Computed values

[DFT-HSE06] a-SiO2/a-InGaZnO4 stack (model 2), In atom (bonded to 5 O at 2.04 to 2.44 Å and 1 F at 2.30 Å; bonded to the added F; 1.3 Å into the amorphous InGaZnO4 from the interface) at an O vacancy with added F (charge +1; 0.5 Å into the amorphous SiO2 from the interface) in a stack (remark: one small model of the interface; includes a wider rearrangement of the stack): In IAO charge (ground state) = 1.30 e